Computed values

1. monoclinic Rb3Pa2PuTe6 [C2/m]: r2SCAN+rVV10 mean Bader charge (Rb) 0.77 e, mean Bader charge (Pa) 1.83 e, mean Bader charge (Pu) 1.45 e, mean Bader charge (Te) -1.24 e